Simulation summary

Calculations on Ag3La2Sc in P4/mmm, no. 123 with DFT-r2SCAN yield an ε″ (interband, 3 eV) of 7.7 and an ε″ (interband, 5 eV) of 5.2.

Calculations on Bi2Mg5 in C2/c, no. 15 with r2SCAN+rVV10 yield an ε″ (interband, 3 eV) of 16 and an ε″ (interband, 5 eV) of 3.2.

With DFT-r2SCAN, we obtain for VNiPt2 in I4/mmm an ε″ (interband, 0.5 eV) of 69, an ε″ (interband, 0.75 eV) of 63, an ε″ (interband, 1 eV) of 57, an ε″ (interband, 1.25 eV) of 51, an ε″ (interband, 1.5 eV) of 40 and an ε″ (interband, 2 eV) of 41.

With DFT-r2SCAN, we obtain for CaRhGa in P4/nmm an ε″ (interband, 0.5 eV) of 16, an ε″ (interband, 0.75 eV) of 31, an ε″ (interband, 1 eV) of 59, an ε″ (interband, 1.25 eV) of 32, an ε″ (interband, 1.5 eV) of 23 and an ε″ (interband, 2 eV) of 16.

With DFT-r2SCAN, we obtain for Al3CuGe2Hf3 in P-62m, no. 189 an ε″ (interband, 3 eV) of 19 and an ε″ (interband, 5 eV) of 11.

Calculations on Mn3Rh4Sb in I4/mmm, no. 139 with DFT-r2SCAN yield an ε″ (interband, 0.5 eV) of 30, an ε″ (interband, 0.75 eV) of 40, an ε″ (interband, 1 eV) of 34, an ε″ (interband, 1.25 eV) of 28, an ε″ (interband, 1.5 eV) of 24 and an ε″ (interband, 2 eV) of 20.

With DFT-r2SCAN, we obtain for Ag2InGa6 in C2/m an ε″ (interband, 3 eV) of 9.1 and an ε″ (interband, 5 eV) of 2.5.

Calculations on Nb4AlC3 in P63/mmc with DFT-r2SCAN yield an ε″ (interband, 0.5 eV) of 39, an ε″ (interband, 0.75 eV) of 18, an ε″ (interband, 1 eV) of 10, an ε″ (interband, 1.25 eV) of 14, an ε″ (interband, 1.5 eV) of 32 and an ε″ (interband, 2 eV) of 36.

Calculations on Ni2PdAl2 in P4/mbm with DFT-r2SCAN yield an ε″ (interband, 0.5 eV) of 29, an ε″ (interband, 0.75 eV) of 35, an ε″ (interband, 1 eV) of 30, an ε″ (interband, 1.25 eV) of 22, an ε″ (interband, 1.5 eV) of 20 and an ε″ (interband, 2 eV) of 14.

With DFT-r2SCAN, we obtain for As3Ca3Rh2 in Cmcm, no. 63 an ε″ (interband, 3 eV) of 7.5 and an ε″ (interband, 5 eV) of 7.7.

With DFT-r2SCAN, we obtain for Ge3PdSr in I4mm, no. 107 an ε″ (interband, 0.5 eV) of 62, an ε″ (interband, 0.75 eV) of 38, an ε″ (interband, 1 eV) of 30, an ε″ (interband, 1.25 eV) of 20, an ε″ (interband, 1.5 eV) of 15 and an ε″ (interband, 2 eV) of 13.

With DFT-r2SCAN, we obtain for Mn3V5 in P4/mmm, no. 123 an ε″ (interband, 3 eV) of 26 and an ε″ (interband, 5 eV) of 10.